1. orthorhombic ZrNb3Si4 (Pmmm): GGA-PBEsol (remark: doubtful) DOS within ~0.2 eV of E_F 0.496 states/eV per atom
2. hexagonal AgAl7 (P-6m2): GGA-PBE DOS within ~0.2 eV of E_F 0.392 states/eV per atom
3. B2 LaMg (Pm-3m): GGA-PBEsol DOS within ~0.2 eV of E_F 1.004 states/eV per atom, average v_F 3.751 10⁵ m/s, direction-averaged Drude plasma frequency 3.837 eV, ρ_0λ averaged over transport directions 14.40 10⁻¹⁶ Ω m²
4. orthorhombic ordered Sc2FeIn0.5Al0.5 (Pmmm): GGA-PBE DOS within ~0.2 eV of E_F 0.374 states/eV per atom
5. tetragonal PbBe2Ge2 (P4/nmm), +1.5% [100] uniaxial strain: PW91 (remark: doubtful: the k-mesh, or the interpolation on it, may be too coarse) DOS within ~0.2 eV of E_F 0.191 states/eV per atom
6. rhombohedral PdCu2In3 (R3m), P = 4 GPa: r²SCAN DOS within ~0.2 eV of E_F 0.336 states/eV per atom
7. orthorhombic NiGe (Pnma), -1.6% biaxial strain in the (100) plane: GGA-PBEsol DOS within ~0.2 eV of E_F 0.294 states/eV per atom, average in-plane stress (σ_xx + σ_yy)/2 (tensile > 0) -3.119 GPa
8. tetragonal TiTaCo6 (P4/mmm), sheared by +1.12% between the [110] and [001] axes: LDA DOS within ~0.2 eV of E_F 1.115 states/eV per atom, energy difference ΔE with respect to the unstrained lattice 0.815 meV per atom, shearing stress (τ) 2.108 GPa
9. tetragonal Hf2AgCd (P4mm), biaxially strained by -1.5% in the (001) plane: PW91 DOS within ~0.2 eV of E_F 0.449 states/eV per atom, average v_F 4.918 10⁵ m/s, energy difference ΔE with respect to the unstrained lattice 2.552 meV per atom, average in-plane stress (σ_xx + σ_yy)/2 (tensile > 0) -1.423 GPa
10. Mg3Y2In3 (P-6m2): GGA-PBE DOS within ~0.2 eV of E_F 0.647 states/eV per atom
11. CoPdGe2 (Pmn21), +3% uniaxial strain along [100], other dimensions held: GGA-PBEsol DOS within ~0.2 eV of E_F 0.371 states/eV per atom, energy difference ΔE with respect to the unstrained lattice 6.642 meV per atom, stress along the uniaxial loading direction (positive for tension) 4.945 GPa
12. trigonal Sn4C3Ge (P3m1): LDA DOS within ~0.2 eV of E_F 0.230 states/eV per atom